Within r²SCAN, a neutral Rh vacancy (site 2 of 3) in Mo3Rh5 (Amm2) (32-atom cell) is found to have an average outward displacement of the defect's nearest neighbors of -0.033 Å and a maximum host-atom displacement Δr_max of 0.087 Å.